DFT results

r2SCAN with semicore states run on amorphous phase of InGaZnO4 (3 K/ps quench), O atom (bonded to 3 In and 1 Ga at 1.89 to 2.36 Å), defect-free, melt-quenched sample 4 (remark: such values missed their lab check; a learned potential made the glass) finished: quadrupole coupling C_Q of ¹⁷O = 1.86 MHz